DFT results

YHI2 in R3m by rVV10 (remark: doubtful) => electron effective mass m* 0.79 m_e
MgHgPbSiP4 in I-4 by DFT (r2SCAN) => electron effective mass m* 0.42 m_e